{"compound": "ST12 germanium", "method": "hybrid DFT (HSE06)", "calculated minimum direct band gap [eV]": 0.96}
{"compound": "titanium gallium nitride Ti4GaN2", "space_group": "#63", "system": "(130) surface plane", "method": "learned potential, on a structure that it relaxed and DFT didn't", "MLIP adsorption energy of O (MLIP-relaxed structure, no DFT relaxation) [eV]": -2.486}
{"compound": "zirconium gallium antimonide Zr2GaSb3", "space_group": "#115", "method": "DFT (r2SCAN)", "E_f [eV per atom]": -0.66}
{"compound": "lutetium yttrium oxide LuYO3", "space_group": "#156", "system": "(01-11) surface plane", "method": "DFT (r2SCAN)", "surface energy γ [J/m²]": 1.10}
{"compound": "HfTiAl intermetallic", "space_group": "#194", "system": "(11-20) surface plane", "method": "DFT (r2SCAN)", "remark": "on (11−20), O next to Hf and Ti, H to Al, Hf and Ti", "r2SCAN energy of H2O fragments coadsorbed on neighboring sites [eV]": -3.07}
{"compound": "strontium monoaluminate (SrAl2O4)", "space_group": "#4", "method": "G0W0 from r2SCAN (with r2SCAN's spin-orbit coupling added)", "calculated smallest direct gap from G0W0 with spin-orbit coupling [eV]": 7.41, "calculated energy difference between the lowest direct and fundamental quasiparticle gaps (G₀W₀ including spin–orbit coupling) [eV]": 0.09}
{"compound": "ordered In0.5Al0.5N", "space_group": "#33", "method": "hybrid DFT (HSE06)", "net magnetization [μB per atom]": 0.00}
{"compound": "CsAsSe3", "space_group": "P21/c", "method": "hybrid DFT (HSE06)", "calculated minimum direct band gap [eV]": 2.22}
{"compound": "CuIn3Sb2Te2", "space_group": "P-4m2", "system": "(001) surface", "method": "HSE06, as a correction to r2SCAN+rVV10", "IP (HSE06) [eV]": 5.14, "EA (HSE06, most stable surface) [eV]": 4.42}
{"compound": "ScInN2", "space_group": "Pna21", "system": "(320) surface", "method": "DFT (r2SCAN)", "surface energy γ [J/m²]": 1.62}
{"compound": "HfZr2Mn8Al intermetallic", "space_group": "#156", "method": "DFT (r2SCAN)", "maximum local moment m_max [μ_B]": 3.23, "μ_0M_s [T]": 0.00, "absolute DOS spin polarization at EF [%]": 0.00, "energy change from FM to the most stable non-FM ordering [meV per magnetic atom]": -205}
{"compound": "Ta3W13", "space_group": "Amm2", "method": "DFT (r2SCAN)", "B0 [GPa]": 299}